Computed values

[SevenNet-l3i5 (machine-learned potential)] AlCdCuSe3 (Cm, no. 8): V/N = 24.6 A^3/atom
[SevenNet-l3i5 (machine-learned potential)] Mg3Ag2P2Te (P4/mmm): lowest optical phonon frequency at Γ (imaginary shown as negative) = -103.6 cm-1
[r2SCAN] CsH (Pm-3m, no. 221): directionally averaged hole effective mass (harmonic mean) = 0.507 m_e
[r2SCAN] La2NiO4 (I4/mmm), +1.8% shear strain between [100] and [001] (remark: not the ground state): ⟨dNN⟩ = 2.130 Å, distance from nickel to the closest atom in its first coordination shell = 1.942 Å, distance from Ni to its farthest first-shell neighbor = 1.942 Å
[r2SCAN] InGaAl8As4P6 (Pm): ⟨d⟩ from the P site to its 4 NNs = 2.411 Å
[rev-vdW-DF2] Sn3S2Te4 (P3m1, no. 156), +3% uniaxial deformation along [11-20]: V/N = 28.5 A^3/atom
[HSE06] thortveitite-type In2Ge2O7 (C2/m, no. 12), (100)-plane biaxial strain: -3.6%, cell clamped out of plane: calculated bandgap = 4.35 eV; vs lab value: unstrained In2Ge2O7 (C2/m): band gap 4.43 eV
[HSE03] ZrSe (P6_3/mmc, no. 194): calculated bandgap = 0.00 eV
[BEEF-vdW] MAX-phase GaNb2C: density of states N(E) averaged over approximately EF ± 0.2 eV = 0.449 states/eV per atom
[PBEsol] BiWTi2Zr4 (Amm2, no. 38): lowest optical phonon frequency at Γ (imaginary shown as negative) = 54.62 cm-1
[PBEsol] Zn6BeS7 (R3m, no. 160): strong-absorption onset (α = 10 μm⁻¹) = 3.706 eV, spectral reflectance at 589 nm = 21.34 %, index of refraction n for 589 nm light = 2.717, Im(ñ) at 589 nm = 0.001, index of refraction n for 193 nm light = 2.411, Im(ñ) at 193 nm = 2.531
[PBEsol] ordered MgTe0.2Se0.8 (Immm, no. 71), biaxially strained by +2% in the (100) plane: V/N = 22.0 A^3/atom
[HSE06+D3] C12H8AgN5O3 (C2, no. 5): distance from silver to the closest atom in its first coordination shell = 2.206 Å, distance from Ag to its farthest first-shell neighbor = 2.206 Å
[rMS-RPBEl] ThCr2Si2-type Co2NpSi2 (remark: doubtful): total magnetic moment per atom = 0.72 Bohr magnetons per atom
[r2SCAN+SOC] Mo3VB4 (P-1, no. 2) (remark: doubtful: it includes the strain energy of another functional's geometry): energy relative to the ordered Pm structure = 5.816 meV atom⁻¹
[HSE06] InAl4P2Sb3 (Imm2, no. 44), -0.75% uniaxial deformation along [001]: calculated bandgap = 1.36 eV